First-principles data

Crystal; Theory; Remark; 0 K thermochemical limit for the reaction [eV]
the gas-phase dissociative electron attachment e⁻ + RuO2H → RuO2 + H⁻; PBE0-D3(BJ)//ωB97X-D3(BJ); not checked against measurements; 2.03